Computed values

According to r²SCAN+rVV10, Ta3Pd3Te14 [P2_1/m] has a Te 5p PDOS per atom integrated over occupied states of 4.1 and an occupied Te 5p band center relative to the Fermi level of -3.23 eV.
At the r2SCAN level, CrSnSe2 [R-3m] shows a Cr 3d PDOS per atom integrated over occupied states of 4.8, an occupied Cr 3d band center relative to the Fermi level of -2.19 eV, a Sn 5s PDOS per atom integrated over occupied states of 1.8, an occupied Sn 5s band center relative to the Fermi level of -6.42 eV, a Sn 5p PDOS per atom integrated over occupied states of 2.0 and a Se 4p PDOS per atom integrated over occupied states of 4.6.